DFT results

Task: estimate the rev-vdW-DF2 result for the band of the rock of CH2 bonded to two C (mixed with the rock of CH3 bonded to C; one mode per cell) at the reacting site after the step N-H* + Ru(EtCp)(dmpd) → N-Ru(EtCp)* + Hdmpd (dmpd = 2,4-dimethylpentadienyl) on (0001) surface of β-Si3N4 bearing 6.0 NH2 and 6.0 NH per square nanometer (1.5 nm² cell) (remark: not checked against measurements; the product may have lower forms).
Answer: absolute IR intensity A per cell (E-field perpendicular to the surface) 3.8 km/mol

Q: What does PBEsol give for the band of the bend of OH bonded to Hf and Ti (one mode per cell) at the reacting site after the step Hf-O-H* + TiCl4 → Hf-O-TiCl3* + HCl (earlier: HfCl4 binds at O-H and loses Cl as HCl, then H2O replaces the grafted group's Cl with OH, releasing HCl (three times)) on (101) surface of α-cristobalite SiO2 with 4.9 Q³ silanols/nm² (1.6 nm² cell) (remark: not checked against measurements; the product may have lower forms; rough, from few k-points)?
A: The IR band intensity per simulation cell (sum over both field directions parallel to the surface) is 710 km/mol.

Task: estimate the r²SCAN+rVV10 result for the band of the scissor of CH2 bonded to C and N (mixed with the antisymmetric deformation of CH3 bonded to C; antisymmetric deformation of CH3 bonded to N; 2 modes per cell) at the reacting site after the step O-H* + Hf(NEtMe)4 → O-Hf(NEtMe)3* + HNEtMe on silicon (100)-(2×1) surface with one OH group and one hydrogen atom per dimer and the groups lined up on one side of the row (1.2 nm² cell) (remark: not checked against measurements; the product may have lower forms).
Answer: absolute IR intensity A per cell (E-field perpendicular to the surface) 0.7 km/mol

Task: estimate the PBEsol result for the band of the O-H stretch of OH bonded to Al and Hf (one mode per cell) at the reacting site after the step O-H* + HfCl4 → O-HfCl3* + HCl on amorphous Al2O3 with a surface OH density of 7.2 nm⁻² (1.1 nm² cell) (remark: not checked against measurements; one small patch, and a learned potential made the glass; other bonds also changed, which the equation doesn't show; the product may have lower forms; rough, from few k-points).
Answer: IR band intensity per simulation cell (sum over both field directions parallel to the surface) 77 km/mol

Q: What does r²SCAN+rVV10 give for the band of the N-H stretch of NH bonded to three Al (one mode per cell) at the reacting site before the step N-H* + N-Hf(NH2)3* → (N)2Hf(NH2)2* + NH3 (earlier: HfCl4 binds at N-H and loses Cl as HCl, then NH3 replaces the grafted group's Cl with NH2, releasing HCl (three times)) on (10-10) face of AlN whose topmost Al atoms each carry one NH2 and whose topmost N atoms each carry one H (0.9 nm² cell) (remark: not checked against measurements)?
A: The absolute IR intensity A per cell (E-field perpendicular to the surface) is 4.1 km/mol.

Task: estimate the rev-vdW-DF2 result for the band of the symmetric Mo-C stretch of CH3 bonded to three Mo (mixed with the rock of CH3 bonded to three Mo; one mode per cell) at the reacting site before the step Me* → CH2* + H* (earlier: Me is adsorbed alone) on clean Mo(110) surface (1.1 nm² cell) (remark: not checked against measurements).
Answer: absolute IR intensity A per cell (E-field perpendicular to the surface) 0.1 km/mol

Task: estimate the r²SCAN+rVV10 result for the band of the scissor of CH2 bonded to C and Si (one mode per cell) at the reacting site after the step O-H* + Si(nPr)Cl3 → O-Si(nPr)Cl2* + HCl on HfO2(-111) (monoclinic, hydroxylated, terminal OH 2.3/nm², bridging OH 2.3/nm²) (1.3 nm² cell) (remark: not checked against measurements; the product may have lower forms).
Answer: absolute IR intensity A per cell (E-field perpendicular to the surface) 1.6 km/mol

Q: What does PBEsol give for the band of the antisymmetric Zn-O stretch of O bonded to Hf and two Zn (one mode per cell) at the reacting site after the step O-H* + O-HfCl3* → (O)2HfCl2* + HCl (earlier: HfCl4 binds at O-H and loses Cl as HCl) on amorphous InGaZnO4 with a surface OH density of 6.9 nm⁻² (1.2 nm² cell) (remark: not checked against measurements; one small patch, and a learned potential made the glass; the product may have lower forms; less sure, as it couples to atoms that were held; rough, from few k-points)?
A: The IR band intensity per simulation cell (sum over both field directions parallel to the surface) is 230 km/mol.